Calculated properties

At the RPBE//rev-vdW-DF2 level, Me-amd adsorbed on Al/Ni-terminated NiAl(110) precovered with 4.3 CN per nm² (0.94 nm² cell, Me-amd: N,N'-dimethylacetamidinate) (remark: the same calculation in rev-vdW-DF2 missed its lab check on clean surfaces; the layer rearranges into a higher form than its reference, and a lower one may exist; the search may have missed a lower arrangement of the layer) shows an E_f [CH4(g)/NH3(g)/H2(g) reference] of 4.80 eV and an adsorption energy relative to that on the clean surface (positive = destabilized) of -0.26 eV.
At the r2SCAN meta-GGA level, an O vacancy near the SiO2/4H-SiC(11-20) interface (3.9 Å into the amorphous SiO2 from interface 1, at a site bonded to 2 Si, Fermi level at the VBM of 4H-SiC, against O2 molecules) (remark: one site in one model; not converged with the cell's size; not checked against measurements) shows a defect formation energy in charge state +2 of 7.35 eV.
At the DD-PBE0 level, an interstitial N2 molecule in amorphous InGaZnO4 of low density (5.24 g/cm³) (at a site beside a void where it rests at charge 0 as an N2 molecule, with N bonded to no metal, and N bonded to no metal, Fermi level at the conduction band minimum, against N2 gas) (remark: a learned potential made the glass; not checked against measurements; without dispersion; one site in one model) shows a formation energy in charge state 0 of -0.01 eV.
According to rev-vdW-DF2, the CH2CHCCH2 adsorbate on Ru(10-15) (remark: this method missed its lab check) has an E_f (vs. CH4(g), H2(g)) of 2.52 eV.
According to HISS, interstitial F in amorphous In-Ga-Zn oxide (In:Ga:Zn = 1:2:1) (at a site where it rests at charge -1 as a fluoride ion, with F bonded to Zn at 2.05 Å, Zn at 2.14 Å, In at 2.38 Å, Fermi level at the conduction band minimum, against ½F2) (remark: a learned potential made the glass; not checked against measurements; one site in one model) has a formation energy in charge state -1 of -3.91 eV.
According to rev-vdW-DF2, SiSiSi adsorbed on Rh(211) (remark: this method missed its lab check; an adsorbate's atoms are at most weakly bonded to each other) has an E_f (vs. SiH4(g), H2(g)) of -6.87 eV.
At the optB88-vdW//rev-vdW-DF2 level, the CH3CHC(O)CHCHCHCH adsorbate on Ni(111) (remark: the same calculation in rev-vdW-DF2 missed its lab check; close to its periodic image, so may depend on the cell's size) shows an E_f [CH4(g)/H2O(g)/H2(g) reference] of 6.28 eV.
At the HISS level, interstitial F in amorphous In-Ga-Zn oxide (In:Ga:Zn = 2:1:1) (at a site where it rests at charge -1 as a fluoride ion, with F bonded to In at 2.14 Å, In at 2.19 Å, Fermi level at the conduction band minimum, against ½F2) (remark: a learned potential made the glass; not checked against measurements; one site in one model) shows a formation energy in charge state -1 of -4.04 eV.
According to rev-vdW-DF2, the CH3N(CH)CHCN(CH2)CH3 adsorbate on Co(0001) (remark: this method missed its lab check) has an E_f [CH4(g)/NH3(g)/H2(g) reference] of 6.37 eV.
At the HSE06 hybrid DFT level, missing O atom near the interface of amorphous HfO2 with amorphous InGaZn4O7 (1.8 Å into the amorphous InGaZn4O7 from interface 1, at a site bonded to 1 Ga + 1 In + 2 Zn, Fermi level at the VBM of amorphous InGaZn4O7, against O2 molecules) (remark: one site in one model; not converged with the cell's size; not checked against measurements) shows a defect formation energy in charge state 0 of 3.32 eV.
According to optB86b-vdW on r2SCAN geometries, v_Cu^× in Cu (space group Fm-3m, No. 225) (remark: not checked against measurements) has an energy of formation of 1.14 eV.
According to optB88-vdW//rev-vdW-DF2, the Rh(CH3CH(CH2)CH3)F2 adsorbate on the (Al,Rh)-terminated RhAl(110) slab (remark: the same calculation in rev-vdW-DF2 missed its lab check) has a ΔE_form (ref. Rh(s), CH4(g), HF(g), H2(g)) of 1.34 eV.
According to optB88-vdW//rev-vdW-DF2, the Mo(C6H6) adsorbate on Mo(110) (remark: the same calculation in rev-vdW-DF2 missed its lab check) has a ΔE_f (vs. Mo(s), CH4(g), H2(g)) of 5.02 eV.
According to r2SCAN+rVV10//rev-vdW-DF2, adsorbed CH3CH(O)CHN(CH2)CH2 on Si-terminated NiSi2(111) (remark: the same calculation in rev-vdW-DF2 missed its lab check) has a formation energy referenced to gas-phase CH4, NH3, H2O and H2 of 4.33 eV.
At the DD-PBE0 level, F at an interstitial site in amorphous In-Zn oxide (In:Zn = 5:1 at. ratio) (at a site where it rests at charge -1 as a fluoride ion, with F bonded to In at 2.17 Å, Zn at 2.27 Å, Zn at 2.35 Å, Fermi level at the conduction band minimum, against ½F2) (remark: a learned potential made the glass; not checked against measurements; one site in one model) shows a formation energy in charge state -1 of -2.66 eV.
At the HISS level, an O vacancy near the interface of amorphous Al2O3 on amorphous InGaZnO4 (3.1 Å into the amorphous Al2O3 from interface 2, at a site bonded to 3 Al, Fermi level at the VBM of amorphous InGaZnO4, against O2 molecules) (remark: one site in one model; not converged with the cell's size; a lower structure may be missing; not checked against measurements) shows a defect formation energy in charge state +2 of -3.00 eV.
According to HSE06 (relaxed in HSE06), O interstitial in amorphous In-Ga-Zn-O (In:Ga:Zn = 4:1:1) (at a site where it rests at charge 0 as a peroxide ion, with O bonded to Zn at 2.01 Å, In at 2.21 Å, In at 2.65 Å, and O bonded to In at 2.20 Å, In at 2.26 Å, Fermi level at the conduction band minimum, against ½O2) (remark: a learned potential made the glass; not checked against measurements, and a related check on crystals missed; one site in one model) has a formation energy in charge state -2 of -0.51 eV.
At the HSE06 (relaxed in HSE06) level, an interstitial N2 molecule in amorphous Ga-Zn oxide (Ga:Zn = 1:1) (at a site beside a void where it rests at charge 0 as an N2 molecule, with N bonded to no metal, and N bonded to no metal, Fermi level at the conduction band minimum, against N2 gas) (remark: a learned potential made the glass; not checked against measurements; without dispersion; one site in one model) shows a formation energy in charge state 0 of 1.04 eV.
According to r2SCAN+rVV10//rev-vdW-DF2, Si(CH3)2(N(C(CH3)(NCH3))(CH3)) adsorbed on the (111) surface of iridium (remark: the same calculation in rev-vdW-DF2 missed its lab check) has a formation energy referenced to gas-phase CH4, NH3, SiH4 and H2 of 1.74 eV.
According to r2SCAN meta-GGA, molecular O2 at an interstitial site in a-In-Zn-O (In:Zn atomic ratio 1:2) (at a site beside a void where it rests at charge -1 as a superoxide ion, with O bonded to Zn at 2.08 Å, Zn at 2.15 Å, Zn at 2.49 Å, and O bonded to In at 2.22 Å, In at 2.47 Å, Fermi level at the conduction band minimum, against O2 gas) (remark: a learned potential made the glass; not checked against measurements, and a related check on crystals missed; without dispersion; one site in one model; includes a lasting rearrangement of the glass) has a formation energy in charge state -1 of 0.55 eV.
At the r2SCAN meta-GGA level, F on O's site in amorphous In-Ga-Zn oxide (In:Ga:Zn = 2:2:1) (at an O site originally bonded to Zn at 1.98 Å, Zn at 1.99 Å, In at 2.13 Å, In at 2.33 Å, Fermi level at the conduction band minimum, against ½F2 and ½O2) (remark: a learned potential made the glass; not checked against measurements; one site in one model; in a larger cell the conduction band may take its electrons) shows a formation energy in charge state -1 of -0.09 eV.
According to optB88-vdW//rev-vdW-DF2, adsorbed SiCH3 on the Ni-terminated (100) surface of δ-Ni2Si (axis convention b < a < c) (remark: the same calculation in rev-vdW-DF2 missed its lab check) has an E_f [CH4(g)/SiH4(g)/H2(g) reference] of -0.62 eV.
At the RPBE//rev-vdW-DF2 level, SiClI2 on the Si-terminated (021) facet of TiSi2 in the C49 structure (axis convention a < c < b) (remark: the same calculation in rev-vdW-DF2 missed its lab check; the surface itself rearranges; an adsorbate has partly split) shows a formation energy referenced to gas-phase HCl, SiH4, HI and H2 of -1.72 eV.
According to HSE06 (relaxed in HSE06), an intact N2 molecule in the interstitial space of amorphous In–Ga–Zn oxide (In/Ga/Zn = 3/1/1) (at a site beside a void where it rests at charge 0 as an N2 molecule, with N bonded to no metal, and N bonded to no metal, Fermi level at the conduction band minimum, against N2 gas) (remark: a learned potential made the glass; not checked against measurements; without dispersion; one site in one model) has a formation energy in charge state 0 of 1.58 eV.
At the RPBE//rev-vdW-DF2 level, Ti(NH2)(HI) adsorbed on the N/Ti termination of TiN(100) (remark: the same calculation in rev-vdW-DF2 missed its lab check; some starts fell apart, so it may be short-lived) shows a ΔE_form (ref. Ti(s), HI(g), NH3(g), H2(g)) of 0.44 eV.
At the HSE06 (relaxed in HSE06) level, F occupying the oxygen site in amorphous 10:1:1 In-Ga-Zn oxide (at an O site originally bonded to Ga at 1.86 Å, In at 2.18 Å, In at 2.24 Å, In at 2.28 Å, Fermi level at the conduction band minimum, against ½F2 and ½O2) (remark: a learned potential made the glass; not checked against measurements; one site in one model; the glass itself moved as HSE06 relaxed it) shows a formation energy in charge state -1 of 0.51 eV.
At the RPBE//rev-vdW-DF2 level, Co(tmeda)Cl adsorbed on Co/Si-terminated CoSi(100) (tmeda: tetramethylethylenediamine) (remark: the same calculation in rev-vdW-DF2 missed its lab check) shows a formation energy E_f with respect to solid cobalt and gaseous CH4, NH3, HCl and H2 of 6.40 eV.
At the r2SCAN meta-GGA level, a vacant Si site near the interface between a SiO2 overlayer and Si0.75Ge0.25(001) constrained to the in-plane lattice of Si (4.8 Å into the Si0.75Ge0.25 from interface 2, at a site bonded to 1 Ge + 3 Si, Fermi level at the VBM of Si0.75Ge0.25, against Si) (remark: one site in one model; a nearby site is lower; a lower state of another sort isn't counted; includes a wider rearrangement of the stack; not checked against measurements) shows a defect formation energy in charge state -2 of 4.27 eV.
At the HISS level, an O vacancy near the interface of monoclinic HfO2(001) on amorphous SiO2 (4.6 Å into the amorphous SiO2 from interface 2, at a site bonded to 2 Si, Fermi level at the VBM of monoclinic HfO2, against O2 molecules) (remark: one site in one model; not converged with the cell's size; not checked against measurements) shows a defect formation energy in charge state +2 of 1.20 eV.
At the r2SCAN+rVV10//rev-vdW-DF2 level, SiCl3 adsorbed on Si-terminated PtSi(011) (axes b < a < c) (remark: the same calculation in rev-vdW-DF2 missed its lab check) shows an E_f [HCl(g)/SiH4(g)/H2(g) reference] of -3.76 eV.
At the rev-vdW-DF2 level, CH3CCHCCH adsorbed on the Al/Co termination of CoAl(110) (remark: this method missed its lab check) shows an E_f (vs. CH4(g), H2(g)) of 4.53 eV.
According to HISS, interstitial H near the Si(001)/Si3N4 interface (1.6 Å into the Si from interface 2, bonded to 2 Si at charge +1, bonded to 1 Si at charge -1, Fermi level at the VBM of Si, against H2 molecules) (remark: one site in one model; not checked against measurements) has a defect formation energy in charge state +1 of -0.32 eV, a defect formation energy in charge state 0 of 1.18 eV and a defect formation energy in charge state -1 of 2.56 eV.